When TiV2MoSe6 (space group R3) is calculated with PBEsol (remark: doubtful), the magnetic moment per atom is 0.21 μB per atom.
We ran PBEsol on EuAg2Zn2 (space group I4/mmm) and found that its magnetic moment per atom is 1.42 μB per atom.
We ran PBEsol on TiCu3 (space group I4/mmm) (lattice parameters set to TiAl3 values) and found that its magnetic moment per atom is 0.13 μB per atom.
We ran r2SCAN-L on CrRu2Ga (space group Fm-3m) and found that its magnetic moment per atom is 0.31 μB per atom.
We ran r2SCAN on KVI3 (space group P6_3/mmc) (remark: not the ground state) and found that its magnetic moment per atom is 0.60 μB per atom.
When CrSe (space group P6_3/mmc) is calculated with OFR2 (remark: not the ground state), the magnetic moment per atom is 1.96 μB per atom.
When VFe4Pd (space group F-43m) is calculated with rev-vdW-DF2 (remark: doubtful), the magnetic moment per atom is 0.96 μB per atom.
When Ca2VO3 (space group Immm) (uniaxially strained by +0.8% along [010]) is calculated with vdW-DF-cx, the magnetic moment per atom is 0.00 μB per atom.
We ran LDA on V4SiS8 (space group F-43m) (lattice parameters set to V4SiSe8 values) and found that its magnetic moment per atom is 0.15 μB per atom.
We ran r2SCAN on Fe4PdPt3 (space group I4/mmm) and found that its magnetic moment per atom is 1.78 μB per atom.
When Mn3Si (space group Pm-3n) is calculated with MS-PBEl, the magnetic moment per atom is 0.54 μB per atom.
We ran SCAN on CrIr3 (space group Pm-3m) (uniaxially strained by +2% along [111]) and found that its magnetic moment per atom is 0.36 μB per atom.